Computed values

Sn3Ge2SiN8 (Pm), +0.75% uniaxial deformation along [100] / RPBE / calculated band gap 0.9 eV
corundum-type indium oxide (R-3c), uniaxial ε_[0001] = +3%, ε⊥ = 0 / PBE0@PBE / calculated band gap 3.2 eV; vs measured: unstrained In2O3 (corundum type, R-3c): band gap = 3.0 eV (approximate)
GeSi2C2Sn (Imm2), +1.5% biaxial strain in the (010) plane / PBEsol / density of states within about 0.2 eV of the Fermi energy 0.256 states/eV per atom / average in-plane stress (σxx + σyy)/2 (tensile > 0) 3.776 GPa
strontium calcium hafnium oxide (SrCaHf2O6) (P4/mmm), using the SrCaTi2O6 cell parameters / LDA / calculated direct gap Eg,dir 3.747 eV
AuIn intermetallic (Cmmm) / PBE / unit-cell edge length a 4.763 Å / lattice constant b 5.743 Å / c lattice constant 3.176 Å / D_calc 11.92 g/cm³ / mean nearest-neighbour distance 2.862 Å / minimum first-shell distance around Au 2.862 Å
lead tin oxide (PbSnO2) (P4mm), uniaxial ε_[001] = +2%, ε⊥ = 0 / PBE+D3 / frequency of the lowest Γ-point optical mode (negative values denote imaginary frequencies) 93.77 cm^-1
GeSi5N8 (I-4) / r2SCAN / effective mass of electrons 0.69 m_0
Al3Si6N11 (P4bm) / PBEsol / formation energy -0.9 eV atom⁻¹
ZnTe (F-43m), -3% biaxial strain in the (110) plane, other dimensions held / bond-order (force field) / elastic strain energy 22.62 meV/atom / average in-plane stress (σxx + σyy)/2 (tensile > 0) -4.738 GPa
Sr4P3 (I-43d) / PBE / D_calc 3.671 g/cm³ / mean nearest-neighbour distance 3.067 Å / unit-cell edge length a 9.292 Å / ⟨dNN⟩ (P site, 8-fold coordination) 3.222 Å
Cd4TeSe3 (P-43m) / PBEsol / VRH Poisson's ratio 0.364 / polycrystalline longitudinal sound velocity 3.472 km/s / transverse wave speed cT in a polycrystalline solid 1.606 km/s / Debye temperature from elastic wave velocities 174.0 K
GeBi4Te7 (P-3m1) / optB88-vdW / formation energy -0.2 eV atom⁻¹; vs measured: formation enthalpy = -191 kJ/mol